First-principles data

| Formula | Space group | System | Method | Result |
|---|---|---|---|---|
| LaCuAl3 | I4mm | on the lattice of LaAuAl3 | GGA-PBEsol | density of states within about 0.2 eV of the Fermi energy 0.293 states/eV per atom; orientationally averaged unscreened plasma frequency 4.124 eV; Drude ħω_p (ab-plane component) 4.354 eV; ω_p ∥ c 3.618 eV; orientation-averaged ρλ product 20.63 10⁻¹⁶ Ω m²; basal-plane ρλ 18.96 10⁻¹⁶ Ω m² |
| Nb2W2CN | I-4m2 | - | TM | density of states within about 0.2 eV of the Fermi energy 0.395 states/eV per atom |
| IrIn2 | Fm-3m | - | AM05+SOC | density of states within about 0.2 eV of the Fermi energy 0.502 states/eV per atom; mean Fermi speed 7.795 10⁵ m/s |
| MnZnGa | P4/nmm | - | GGA-PBEsol | density of states within about 0.2 eV of the Fermi energy 0.599 states/eV per atom; spin polarisation of the electronic states near the Fermi level -30.88 %; maximum atom-resolved spin moment 2.412 μB |
| IrPd3 | Pm-3m | - | HSE | density of states within about 0.2 eV of the Fermi energy 0.840 states/eV per atom; mean Fermi speed 4.873 10⁵ m/s |
| In2Al2NSb3 | P3m1 | - | DFT-LDA | density of states within about 0.2 eV of the Fermi energy 0.161 states/eV per atom |
| AuNi | Pm-3m | - | r2SCAN+rVV10 | density of states within about 0.2 eV of the Fermi energy 1.205 states/eV per atom; mean Fermi speed 2.869 10⁵ m/s |
| Pt2RhAl | P4/mmm | - | r2SCAN-L | density of states within about 0.2 eV of the Fermi energy 0.725 states/eV per atom; mean Fermi speed 4.713 10⁵ m/s |